orthorhombic NiVNb$_2$ (space group #40) was studied in HSE06, where its D(E) averaged from about 0.2 eV below to about 0.2 eV above E$_F$ equals 0.700 states/eV per atom. tetragonal Co$_4$FeNi$_5$ (space group #123) (at the lattice parameters of Mn$_5$FeCo$_4$) was studied in rev-vdW-DF2+SOC, where its D(E) averaged from about 0.2 eV below to about 0.2 eV above E$_F$ equals 1.747 states/eV per atom, its largest on-site spin moment equals 2.728 μ_B and its maximum on-site orbital magnetic moment (absolute value) equals 0.114 μ_B. Within LDA, monoclinic PtTi$_2$Te$_6$ (space group #12) (at 6 gigapascals) is found to have a D(E) averaged from about 0.2 eV below to about 0.2 eV above E$_F$ of 0.602 states/eV per atom. Within PBEsol, Zr4TiN5 (space group R-3m) is found to have a D(E) averaged from about 0.2 eV below to about 0.2 eV above E$_F$ of 0.356 states/eV per atom. tetragonal CuHg$_7$ (space group #139) was studied in rev-vdW-DF2, where its D(E) averaged from about 0.2 eV below to about 0.2 eV above E$_F$ equals 0.332 states/eV per atom. tetragonal Cu$_3$Zn$_4$ (space group #139) (uniaxially strained by +3% along [110]) was studied in MS-PBEl, where its D(E) averaged from about 0.2 eV below to about 0.2 eV above E$_F$ equals 0.225 states/eV per atom. La2OsRhSi4 (space group Amm2) was studied in BLYP, where its D(E) averaged from about 0.2 eV below to about 0.2 eV above E$_F$ equals 0.444 states/eV per atom. Within HSE06+D3(BJ), hexagonal AsS (arsenic monosulfide) (space group #194) is found to have a D(E) averaged from about 0.2 eV below to about 0.2 eV above E$_F$ of 0.380 states/eV per atom and an average Fermi velocity of 10.84 10⁵ m/s. Mo2Cu3Ni3 (space group P-6m2) (+3.6% shear strain between [0001] and [11-20]) was studied in PBEsol, where its D(E) averaged from about 0.2 eV below to about 0.2 eV above E$_F$ equals 1.301 states/eV per atom, its strain energy equals 3.667 meV/atom and its shear stress τ equals 2.675 GPa. Zr4Ti2WBi (space group Amm2) was studied in r2SCAN, where its D(E) averaged from about 0.2 eV below to about 0.2 eV above E$_F$ equals 0.768 states/eV per atom. SrCa4Ag5 (space group P4/mmm) (+0.5% biaxial strain in the (001) plane) was studied in PBEsol, where its D(E) averaged from about 0.2 eV below to about 0.2 eV above E$_F$ equals 0.688 states/eV per atom, its strain energy equals 0.289 meV/atom and its mean in-plane stress (negative in compression) equals 0.392 GPa. tetragonal In$_2$AlMnBa (space group #123) was studied in WC, where its D(E) averaged from about 0.2 eV below to about 0.2 eV above E$_F$ equals 0.461 states/eV per atom. Within AM05, Ni2AgAl3 (space group P3m1) is found to have a D(E) averaged from about 0.2 eV below to about 0.2 eV above E$_F$ of 0.437 states/eV per atom. Within LDA (VWN), orthorhombic HgPbSe$_2$ (space group #38) is found to have a D(E) averaged from about 0.2 eV below to about 0.2 eV above E$_F$ of 0.389 states/eV per atom and an average Fermi velocity of 3.825 10⁵ m/s. Within MGGAC, tetragonal AlIr$_6$Zr (space group #123) (uniaxially strained by +1% along [001]) is found to have a D(E) averaged from about 0.2 eV below to about 0.2 eV above E$_F$ of 0.749 states/eV per atom. Within LDA, YO2 (space group P42/mnm) is found to have a D(E) averaged from about 0.2 eV below to about 0.2 eV above E$_F$ of 1.769 states/eV per atom. Within PBEsol+D3(BJ), monoclinic Hg$_4$ZnSe$_2$Te$_3$ (space group #12) is found to have a D(E) averaged from about 0.2 eV below to about 0.2 eV above E$_F$ of 0.472 states/eV per atom. Within PBEsol, monoclinic Cu$_2$HgFrS$_2$ (space group #12) (at the lattice parameters of FrAuCu$_2$S$_2$) is found to have a D(E) averaged from about 0.2 eV below to about 0.2 eV above E$_F$ of 0.453 states/eV per atom, a G$_{Hill}$ of 6.42 GPa, an E$_{Hill}$ of 16.93 GPa, a Poisson's ratio (Hill) of 0.318, an isotropic aggregate V$_P$ of 1.988 km/s and a transverse sound velocity v$_t$ of the polycrystalline aggregate of 1.027 km/s. Within TPSS, Ru9Co (space group P-6m2) is found to have a D(E) averaged from about 0.2 eV below to about 0.2 eV above E$_F$ of 0.879 states/eV per atom, an electron spin polarization in an energy window around E$_F$ of -5.25 % and a largest on-site spin moment of 1.350 μ_B. Within WC, AgCuAl3 (space group Imm2) (on the lattice of NiCuAl3) is found to have a D(E) averaged from about 0.2 eV below to about 0.2 eV above E$_F$ of 0.365 states/eV per atom. β-diniobium carbide was studied in r2SCAN, where its D(E) averaged from about 0.2 eV below to about 0.2 eV above E$_F$ equals 0.401 states/eV per atom. Ca2MgHg4Ga3 (space group P-4m2) (on the lattice of Ca2MgAu4Ga3) was studied in LDA, where its D(E) averaged from about 0.2 eV below to about 0.2 eV above E$_F$ equals 0.385 states/eV per atom. Within PBEsol, rhombohedral Fe$_6$Co (space group #166) is found to have a D(E) averaged from about 0.2 eV below to about 0.2 eV above E$_F$ of 1.666 states/eV per atom. tetragonal Y$_3$Mg$_2$ (space group #123) (at 3 gigapascals) was studied in r2SCAN, where its D(E) averaged from about 0.2 eV below to about 0.2 eV above E$_F$ equals 1.204 states/eV per atom.